PBEsol on r²SCAN+rVV10 geometries run on a shorted capacitor of polar (Pca21) Hf0.5Zr0.5O2 (001) between Ti-ended TiN(111) electrodes, 8 cation planes thick, ordered alloy, rock-salt TiN strained to fit the film, abrupt single-domain model, polarization counted from cubic fluorite, with Sc in place of all the outermost cations and 1/2 O removed for each outermost cation at its top interface, polarized away from the top interface (remark: not checked against measurements; the film became distorted at an interface) finished: out-of-plane electric field in the film (negative when opposite to the polarization) = -8.5 MV/cm
RPBE on r²SCAN+rVV10 geometries run on (001)-oriented polar orthorhombic Hf0.5Zr0.5O2 (space group Pca2_1) between short-circuited (110)-oriented molybdenum electrodes, 8 cation planes thick, ordered alloy, bcc Mo strained to fit the film, abrupt single-domain model, polarization counted from cubic fluorite, with Sr in place of all the outermost cations and 1 O removed for each outermost cation at its top interface, polarized toward the top interface (remark: not checked against measurements; the film became distorted at an interface) finished: out-of-plane electric field in the film (negative when opposite to the polarization) = 4.0 MV/cm
r²SCAN+rVV10 run on short-circuited TiN(111)/wz-Al0.67Sc0.33N(0001)/TiN(111) heterostructure with each electrode terminated by its Ti plane, 8 cation planes thick, ordered alloy with zigzag chains of the rarer cation, rock-salt TiN strained to fit the film, single domain, with Y in place of all the outermost cations at its top interface, polarized away from the top interface (remark: not checked against measurements; the electrode is strained by up to 5.6%; carriers spilled into the film in r2SCAN+rVV10, so barriers and fields reflect a pinned band edge, not the interface) finished: out-of-plane electric field in the film (negative when opposite to the polarization) = 15.1 MV/cm
PBEsol on r²SCAN+rVV10 geometries run on a shorted capacitor of polar (Pca21) Hf0.5Zr0.5O2 (001) between W(110) electrodes, 8 cation planes thick, ordered alloy, bcc W strained to fit the film, abrupt single-domain model, polarization counted from cubic fluorite, with Nb in place of the metal of the electrode's first plane at its top interface, polarized away from the top interface (remark: not checked against measurements) finished: out-of-plane electric field in the film (negative when opposite to the polarization) = 4.6 MV/cm